DFT-r2SCAN gives BiIn3Se6 in No. 11 a r2SCAN-calculated gap in the absence of spin-orbit effects of 1.37 eV.
DFT-r2SCAN predicts that SrHf(PO4)2 in C2/m has a r2SCAN-calculated gap in the absence of spin-orbit effects of 5.40 eV.